Computed values

wurtzite AlN with Ca on 16.7% of the cation sites and Ti on 16.7% of the cation sites, (0001) film at +2% biaxial strain, one quasi-random Al32Ca8Ti8N48 cell, uniform polarization reversal through the layered hexagonal structure; HSE06 on r2SCAN+rVV10 geometries; calculated bandgap energy (at the transition state) 1.47 eV
rhombohedral BaTiO3 (R3m), Cd on Ba's site; r2SCAN with HSE06 band edges (remark: the carriers may be the host's own; a charge may not be stable; a further charge may be stable); highest stable charge state 2 e
hydroxylated anatase TiO2(001), with 4.7 terminal OH per nm², Ti atom (bonded to 4 Cl, and to O of the surface) of intact adsorbed TiCl4, coverage 0.78 per nm²; r2SCAN ΔSCF on r2SCAN+rVV10 geometries (remark: not checked against measurements; the real surface's full reconstruction is left out; a bond of the surface opens; less sure, as electrons probably drifted into a level that the hole pulls down; less sure for a transition metal in a compound); Ti 2p3/2 XPS peak shift in binding energy, referenced to Ti with 4 bonded Cl neighbours in TiCl$_{4}$ vapour -1.34 eV; Ti 2p3/2 final-state shift (screening part only) vs. Ti bonded to 4 Cl in TiCl$_{4}$(g) -1.30 eV
amorphous In-Ga oxide (In:Ga = 1:2), Ga atom (bonded to 4 O; 3.23 Å from the defect) at an O vacancy holding one H (charge +1; as H on metal; the missing O was bonded to 2 In and 2 Ga; nearest metals Ga at 1.9 Å, In at 2.1 Å, In at 2.3 Å, Ga at 2.5 Å and Ga at 3.7 Å); r²SCAN (remark: such values missed their lab check; a learned potential made the glass; the structure isn't a minimum in HSE06); nuclear quadrupole coupling constant C_Q of ⁷¹Ga 13.2 MHz; asymmetry parameter η of the electric field gradient tensor 0.69
4H-SiC, Be$_{\mathrm{Si}}$-F$_{\mathrm{i}}$ complex, lowest-energy configuration for each charge state; HSE (remark: not checked against measurements); defect level E(0/-1) − E$_{v}$, hydrostatic strain with ΔV/V₀ = -1.5% 1.039 eV; defect level E(0/-1) − E$_{v}$, hydrostatic strain with ΔV/V₀ = +1.5% 1.072 eV; CTL (0/-1) referenced to the valence band edge, -2% in-plane biaxial strain on (001) 0.819 eV; CTL (0/-1) referenced to the valence band edge, +2% in-plane biaxial strain on (001) 1.188 eV; (0/-1) charge transition level above the VBM at -1% strain under uniaxial stress along [100], most favorable defect orientation 0.967 eV
amorphous SiOCN with 11% H (modelled as Si40O40N18C10H14), reaction Si-O + HCl → Si-Cl + H-O of one molecule with one Si-O bond, lowest found in a search over such bonds; r2SCAN+rVV10 (remark: barely checked against measurements; the glass is a bond-switching model; probably about 0.2 eV too low, to judge by coupled cluster on molecules); barrier height ΔE‡ relative to the infinitely separated molecule and glass 0.35 eV
amorphous Ga2O3, H atom (of a hydroxyl; nearest O at 0.978 and 1.91 Å; its O has Ga at 1.88 Å (which has 4 O), Ga at 1.96 Å (6 O)) at interstitial H (charge +1; as a hydroxyl; nearest metals Ga at 2.4 Å, Ga at 2.5 Å, Ga at 2.5 Å, Ga at 2.6 Å and Ga at 3.0 Å); HSE06 on r2SCAN geometries (remark: such values missed their lab check, which had only other elements; a learned potential made the glass); ²H quadrupolar coupling constant (C_Q) 0.249 MHz; asymmetry parameter η of the electric field gradient tensor 0.07
the reaction NH3* + I* → NH2* + HI* on Al-terminated NiAl(100); r2SCAN+rVV10//rev-vdW-DF2 (remark: not checked against measurements); energy of reaction with all species adsorbed separately 1.62 eV
Al/Ru-terminated RuAl(110) surface with adsorbed Al(CH$_{3}$CH(CH$_{2}$)CH$_{3}$)3F; r2SCAN+rVV10//rev-vdW-DF2 (remark: the same calculation in rev-vdW-DF2 missed its lab check; the slab's lower magnetic state isn't used); formation energy taking Al(s), CH$_{4}$(g), HF(g) and H$_{2}$(g) as the reference states 5.08 eV
amorphous Ga-Zn-O with Ga:Zn = 5:1, Zn atom (bonded to 4 O; 2.65 Å from the defect) at an O vacancy holding one H (charge -1; as H on metal; the missing O was bonded to 3 Ga; nearest metals Ga at 1.9 Å, Ga at 2.0 Å, Ga at 2.5 Å, Ga at 2.9 Å and Zn at 3.0 Å); r²SCAN (remark: such values missed their lab check; a learned potential made the glass; metals trap two of the electrons; includes a lasting rearrangement of the glass); electric quadrupole interaction constant C_Q(⁶⁷Zn) -19.0 MHz; asymmetry parameter η of the electric field gradient tensor 0.63
amorphous In-Ga oxide (In:Ga = 1:5), O atom (bonded to 3 Ga; 3.23 Å from the defect) at an O vacancy (charge 0; the missing O was bonded to 3 Ga; nearest metals Ga at 1.5 Å, Ga at 1.5 Å, Ga at 3.4 Å, Ga at 3.7 Å and Ga at 3.7 Å); r²SCAN (remark: such values missed their lab check; a learned potential made the glass; includes a lasting rearrangement of the glass); ¹⁷O QCC (C_Q) 5.80 MHz; asymmetry parameter η of the electric field gradient tensor 0.10
(2×2) GaAs(100) capped by As dimers, one H per dimer, etch step *Ga + *AsH + HF(g) + H2O(g) → *Ga-F + *AsH-H + H2O(g) (HF splitting its H-F bond over Ga and AsH, with H2O as the proton's relay), surface area of 1.28 nm² per cell; rev-vdW-DF2//r2SCAN+rVV10 (remark: not checked against measurements); intrinsic activation energy (relative to the adsorbed reactant) 0.97 eV; transition state energy with respect to the separated reactants 0.14 eV; transition-state energy relative to the adsorbed products 0.47 eV